Simulation summary

DFT-r2SCAN gives a Si dangling bond (backed by three O) with added NH2 near the interface of nitrided SiO2 on Si(001) (5.9 Å into the a-SiO₂ from interface 1) (remark: one site in one model; the site was built around H, so may be tight; a lower structure may be missing; not checked against measurements) an E_bind (>0 = bound) relative to free NH₂•, charge 0 before and after of 4.18 eV, an E_bind (> 0 for bound) with respect to free NH₂•, EF at VBM(Si) of 4.18 eV, an energy released on binding a free NH₂ radical, Fermi level at the middle of the Si band gap of 4.18 eV and a binding energy (positive if bound) relative to a free NH₂ radical, Fermi level at the CBM of Si of 4.18 eV.